crystal & space group & system & theory & remark & result \\
\hline
CaMnO₃ & Pnma & (100) surface plane, 5.3 Å thin film & DFT-LDA & not the ground state & EA 4.5 eV \\
WC-type TaC & - & - & GGA-PBEsol & - & unit cell dimension a 3.025 Å; cell parameter along the c axis 2.862 Å \\
MgGaAlO₄ & Imma & neutral aluminum-site vacancy (V(Al)), 28-atom simulation cell & GGA-PBEsol & - & mean outward relaxation of the nearest neighbours around the defect 0.244 Å; greatest distance moved by any host atom 0.273 Å \\
TiMoSi₂ & P2₁/m & (110) surface plane, 9.2 Å thin film & vdW-DF-cx & doubtful: it includes the strain energy of another functional's geometry & E_surf 2.4 J/m² \\